Computed values

Calculations on the initial uptake of MoCl5 with no inhibitor on uncovered W(110) vs. NH$_{2}$/NH-terminated amorphous Si$_{3}$N$_{4}$ (4.3 and 4.3 per nm² respectively) (P$_{prec}$ = 10 Pa) with transition-state theory on optB88-vdW//r²SCAN+rVV10 (no better than guessing on published processes) (remark: r2SCAN+rVV10 missed its lab check on sticking probabilities; first steps on ideal surfaces, not a film's selectivity; one patch of a glass that a learned potential made; the slab has a lower form; this approach missed its lab check on selectivity; uptake on Si3N4 may be too high; uptake on W(110) may be too high) yield a log10 of the ratio of the uptake rate on W(110) to that on Si$_{3}$N$_{4}$ at 250 °C of 0.0, a log10 of the ratio of the uptake rate on W(110) to that on Si$_{3}$N$_{4}$ at 400 °C of 0.0 and a log10 of the ratio of the uptake rate on W(110) to that on Si$_{3}$N$_{4}$ at 550 °C of 0.4.